Calculated properties

Calculations on Zr₂TiC₃ [I4/mmm] with PBE yield a ρλ figure of merit for c-axis transport of 34.97 10⁻¹⁶ Ω m².

Calculations on AlBAs2 [Pmm2] with r2SCAN+D3(BJ) yield a ρ of 3.525 g/cm^3, a mean nearest-neighbor separation of 2.062 angstrom, an a-axis length of 3.634 angstrom, a b of 7.424 angstrom, a c-axis lattice parameter of 13.11 angstrom and an As-site bond distance averaged over the first neighbor shell of 2.058 angstrom.

With HSE06, we obtain for ZrSSe [P2/m] (at the lattice parameters of SnSSe) a calculated Eg^dir of 1.420 eV.

Calculations on LuF₃ [P3̄m1] with PBE+D3 yield a mean atomic volume of 14.2 Å³/atom.

Calculations on HgGaS₂Cl [P2/m] with PBE yield a me* of 0.24 m_0.

Calculations on ordered PbS₀.₅Se₀.₅ [R3̄m] with MACE-MPA-0 (machine-learned potential) yield a mean atomic volume of 28.7 Å³/atom.

With LDA (VWN), we obtain for PdGeAs [F4̄3m] a near-Fermi-level density of states (DOS, window half-width ≈ 0.2 eV) of 0.533 states/eV per atom and a mean magnitude of the group velocity on the Fermi surface of 7.280 10⁵ m/s.

With r2SCAN, we obtain for hcp Cu [P63/mmc] (remark: without LO-TO splitting) a highest optical phonon frequency at Γ of 253 cm-1.